Within r2SCAN+rVV10, Tl2TeCl6 (P2_1/c) is found to have a density of 4.93 g/cm³, an energy above competing phases of -47 meV/atom and a cohesive energy of 2.71 eV/atom.
La3S4 (I-43d) was studied in PBE, where its computed band gap equals 0.00 eV.
Within r2SCAN+U, Cr4Sb3AsO16 (Fmmm) is found to have a largest atomic moment of 2.40 μB, a magnetisation of 0.00 T and a lead of parallel spins over the best other order of -7 meV per magnetic atom.
As measured, AcOF (CaF2 type, Fm-3m) has a density of 8.28 g/cm³ (X-ray density from lattice constants, X-ray diffraction). actinium oxyfluoride (AcOF) (R-3m) was studied in r2SCAN+rVV10, where its density equals 8.26 g/cm³ and its cohesive energy equals 6.70 eV/atom.
FeCl2F (Fddd) was studied in r2SCAN+U, where its largest atomic moment equals 3.92 μB, its magnetisation equals 0.00 T and its lead of parallel spins over the best other order equals -12 meV per magnetic atom.
Within r2SCAN+U (U by linear response), BiMnO2Br (P4mm) (element: Mn) is found to have a band gap by r2SCAN with its own U alone of 1.97 eV.
Ba2Ag2PdS4 (C2/m) was studied in r2SCAN+rVV10, where its density equals 4.70 g/cm³, its energy above competing phases equals 121 meV/atom and its cohesive energy equals 4.18 eV/atom.
Rb2Sn2O3 (R-3m) (start: HSE06) was studied in GW (G0W0@HSE06), where its computed band gap equals 2.62 eV.
Zn3NiS4 (Pm-3m) was studied in r²SCAN, where its computed least direct gap equals 0.10 eV.
Ba2LaRuO6 (R-3) was studied in HSE06, where its computed least direct gap equals 2.55 eV, its density equals 6.53 g/cm³ and its energy above competing phases equals -22 meV/atom.
Experiment gives BPO4 (I-4) a density of 2.81 g/cm³. cristobalite-type boron orthophosphate (I-4) was studied in HSE06, where its computed least direct gap equals 9.63 eV, its density equals 2.73 g/cm³ and its energy above competing phases equals -199 meV/atom.
Within r²SCAN, La3Cu4ThO12 (Im-3) is found to have a volume of 11.4 Å³ per atom.
LuFe4Ge2 (Pnnm) was studied in r²SCAN, where its density equals 8.81 g/cm³, its cohesive energy equals 4.67 eV/atom and its states at Fermi level equals 0.45 per eV per atom.
Within PBE, TiMo (Fd-3m) is found to have an energy of formation of -0.07 eV per atom.
NaSr2ScSe4 (Cmmm) was studied in r²SCAN, where its density equals 4.21 g/cm³ and its cohesive energy equals 4.39 eV/atom.
Hg2As3Cl (C2/c) was studied in r²SCAN, where its computed band gap equals 1.25 eV.
ErS2 (P4/nmm) was studied in r²SCAN, where its density equals 6.68 g/cm³, its energy above competing phases equals 98 meV/atom and its states at Fermi level equals 0.14 per eV per atom.
Within r²SCAN, Ti5CuAs3 (P6_3/mcm) is found to have a net moment of 0.00 μB per atom.
Mn3InO4 (P-43m) was studied in r²SCAN, where its net moment equals 0.00 μB per atom.
CsNiInF6 (Imma) was studied in r2SCAN+U, where its energy of formation equals -2.75 eV per atom.
Ba8Mn2O9 (P-3m1) was studied in r²SCAN, where its volume equals 21.2 Å³ per atom.
VCoAs (F-43m) was studied in r²SCAN, where its net moment equals 0.33 μB per atom.
Within r2SCAN+rVV10, Sc2InCl5F2 (C2/m) is found to have a bulk modulus of 27 GPa.
K4MgCr2F11 (C2/c) was studied in HSE06, where its net moment equals 0.00 μB per atom.
Measurements on MnS (Fm-3m) find a density of 4 g/cm³ (green form) and a cohesive energy of 773 kJ/mol (heats of formation). MnS (P63/mmc) was studied in r²SCAN, where its density equals 4.15 g/cm³, its energy above competing phases equals 232 meV/atom and its cohesive energy equals 3.98 eV/atom.
Within G0W0@r2SCAN, Tl3SbS3 (R3m) (start: r²SCAN) is found to have a least direct gap by G0W0 from r2SCAN of 2.21 eV and an excess of the least direct gap over the band gap by G0W0 from r2SCAN of 0.03 eV.
Within HSE06, Mg3Zn7Te10 (P-4m2) is found to have a computed band gap of 2.41 eV.
KMnS2 (I-42d) was studied in PBE, where its net moment equals 0.00 μB per atom.
Mg3PCl3 (Pm-3m) (start: HSE06) was studied in GW (G0W0@HSE06), where its computed band gap equals 4.56 eV.
Li2Ba5CaN2 (Amm2) was studied in r²SCAN, where its energy of formation equals -0.39 eV per atom.
Within r²SCAN, Fe2MoGa (Fm-3m) is found to have a computed band gap of 0.00 eV.
Within r²SCAN, GeAsTe (R3m) is found to have a volume of 26.0 Å³ per atom.